Calculated properties

the reaction HCOOH* → COOH* + H* on Rh(211) precovered with 1.7 (MeCp) per nm², 1.78 nm² cell by optB88-vdW//rev-vdW-DF2 (remark: the same calculation in rev-vdW-DF2 missed its lab check on clean surfaces' barriers; the layer has a lower arrangement that the search missed; any barrier to entering the layer is left out; no saddle, as the path falls straight to the products) -> maximum energy along the proposed reaction path, relative to the gas-phase reactant -0.93 eV
dimerized Si0.5Ge0.5(100)-(2×1) with all dimer atoms singly capped by fluorine, etch step H(g) → H (on the site's neighbour Si), with the surface's Si-Si parted (the first reaction of H• near the Ge-Si back bond of (*Ge)(*Si)(*SiF)GeF), near the site: one Si that starts bonded to Si at 2.34, Si at 2.37, Si at 2.37 and Ge at 2.40 Å, 1.22 nm² cell by HSE06-D3(BJ)//r2SCAN+rVV10 (remark: its k-points omit Γ, so the gap may be too wide; one random arrangement of the alloy) -> calculated pre-reaction bandgap of the thin slab with surface states 1.82 eV, E_HOMO (slab, before reaction, vs. vacuum) -7.38 eV, slab LUMO energy vs. vacuum before the reaction step -5.55 eV, calculated post-reaction thin-slab bandgap (products adsorbed, surface states included) 1.07 eV